{"compound": "KBeAsO4", "space_group": "I-4", "method": "TASK", "calculated offset of the lowest direct gap above the band gap from the TASK meta-GGA [eV]": 0.00}